Formula; Space group; Case; Theory; Remark; Result
AlGa₃Ag; P6₃mc; -; r²SCAN; doubtful; electronic DOS in a window of about ±0.4 eV centered on the Fermi energy 0.309 states/eV per atom
Cu₂Zr₂P₃; P1̄; neutral Cu monovacancy (VCu) (6-fold site), 28-site supercell; HSE06; -; electronic DOS in a window of about ±0.4 eV centered on the Fermi energy 0.278 states/eV per atom
MnTe2; Pa-3; V substituting for Mn, 1 in 8; PBEsol; -; "electronic DOS in a window of about ±0.4 eV centered on the Fermi energy 0.837 states/eV per atom; spin polarization around the Fermi energy -63.93 %; total spin moment per cell 10.72 Bohr magnetons; maximum local spin moment 2.007 Bohr magnetons"
Sn4Sb3Te; Cmmm; neutral Sb interstitial, 32-atom cell; HSE12s; -; electronic DOS in a window of about ±0.4 eV centered on the Fermi energy 0.386 states/eV per atom
SrIrSi; P4/nmm; -; LDA; -; electronic DOS in a window of about ±0.4 eV centered on the Fermi energy 0.491 states/eV per atom
Ni₇IrGeSi₇; Pm; Mn dopant on a Ni site (MnNi) (site 3 of 7), 14.3% Mn doping; rMS-RPBEl; -; electronic DOS in a window of about ±0.4 eV centered on the Fermi energy 0.275 states/eV per atom
AlY₃N; Pm3̄m; Ga dopant on an Al site (GaAl), 1 out of 7; LDA; -; electronic DOS in a window of about ±0.4 eV centered on the Fermi energy 0.386 states/eV per atom
Co₃FeSi₄; R3; neutral Si on the Fe site (SiFe), 32-site supercell; v2-sregTM; -; "electronic DOS in a window of about ±0.4 eV centered on the Fermi energy 0.375 states/eV per atom; total spin moment per cell 0.012 Bohr magnetons; maximum local spin moment 0.004 Bohr magnetons"
Ga₆RhSr; P4/mmm; neutral Ga monovacancy (VGa) (5-fold site), 32-site supercell; r²SCAN+SOC; -; electronic DOS in a window of about ±0.4 eV centered on the Fermi energy 0.373 states/eV per atom
Sn₃ZrS₆Te₂; Cm; -; TASK; -; electronic DOS in a window of about ±0.4 eV centered on the Fermi energy 0.144 states/eV per atom
Ti₅NbC₆; C2/m; -; PBEsol; -; "electronic DOS in a window of about ±0.4 eV centered on the Fermi energy 0.222 states/eV per atom; G_VRH 203.6 GPa; polycrystalline Young's modulus (Hill) 490.7 GPa; Voigt-Reuss-Hill Poisson ratio ν_VRH 0.205; polycrystalline P-wave velocity 9.949 km/s; transverse sound velocity v_t of the polycrystalline aggregate 6.061 km/s"
AuTlSe; C2/m; Bi dopant on a Se site (BiSe), 1 out of 12; WC; -; electronic DOS in a window of about ±0.4 eV centered on the Fermi energy 0.140 states/eV per atom
MoHfCN; P31m; -; LDA; -; electronic DOS in a window of about ±0.4 eV centered on the Fermi energy 0.437 states/eV per atom
TiRhCoSn; F-43m; In substituting for Sn, 1 in 8; PBEsol; not the ground state; "electronic DOS in a window of about ±0.4 eV centered on the Fermi energy 0.706 states/eV per atom; spin polarization around the Fermi energy -7.69 %; total spin moment per cell 13.9 Bohr magnetons; maximum local spin moment 1.265 Bohr magnetons"
Ag₂SrGeSi; I4mm; Al dopant on a Si site (AlSi), 1 out of 5; HSE06; -; electronic DOS in a window of about ±0.4 eV centered on the Fermi energy 0.291 states/eV per atom
InZnLaCa; F4̄3m; -; r²SCAN+SOC; -; electronic DOS in a window of about ±0.4 eV centered on the Fermi energy 0.533 states/eV per atom
Al₅Pt₄Rh; P4/m; neutral Al monovacancy (VAl) (14-fold site), 30-site supercell; r²SCAN; -; electronic DOS in a window of about ±0.4 eV centered on the Fermi energy 0.411 states/eV per atom
Al₂Ni₃; Fdd2; Pd dopant on a Ni site (PdNi) (site 1 of 2), 1 out of 18; r²SCAN+rVV10; -; electronic DOS in a window of about ±0.4 eV centered on the Fermi energy 0.595 states/eV per atom
Ni₅CoSi₆; Pmm2; neutral Si on the Ni site (SiNi) (site 2 of 5), 48-site supercell; r²SCAN; -; electronic DOS in a window of about ±0.4 eV centered on the Fermi energy 0.305 states/eV per atom
Sn₂Zn₂Ca; Fmmm; -; SG4; -; electronic DOS in a window of about ±0.4 eV centered on the Fermi energy 0.233 states/eV per atom
BaLaTi2O6; P4/mmm; Sr substituting for Ba, 1 in 4; r²SCAN+SOC; -; electronic DOS in a window of about ±0.4 eV centered on the Fermi energy 0.276 states/eV per atom
NbTa₃Ti₄Te₄; I4mm; -; r²SCAN+D3(BJ); -; "electronic DOS in a window of about ±0.4 eV centered on the Fermi energy 0.653 states/eV per atom; enthalpy of mixing ΔH_mix from the P4/nmm end members TiNbTe and TiTaTe -0.374 meV atom⁻¹"
ordered Hf₀.₃₇₅Zr₀.₆₂₅N; P3m1; -; BEEF-vdW; -; electronic DOS in a window of about ±0.4 eV centered on the Fermi energy 0.270 states/eV per atom
InPd₅Ge; P4/mmm; -; LDA; -; electronic DOS in a window of about ±0.4 eV centered on the Fermi energy 0.426 states/eV per atom